DFT results

| Compound | System | Method | Remark | Total energy minus that of the polar form [meV per 10-atom cell] |
|---|---|---|---|---|
| CuInP2S6-type monolayer of CuInP2Se6 | strain: -1% biaxial, structure: nonpolar, lattice: as in the polar phase | HSE06 on r2SCAN+rVV10 geometries | not checked against measurements | 75.13 |